r2SCAN meta-GGA predicts that a Ga-on-Hg substitution (Ga_Hg) in HgBeS₂ (space group R3m) (1 in 13) (remark: doubtful) has a substitutional energy of -0.69 eV. SevenNet-l3i5 (machine-learned potential) gives a Sc-on-Ca substitution (Sc_Ca) in Pt₃RhCa₂Si₄ (space group C222) (1 in 6) a substitutional energy of -0.09 eV.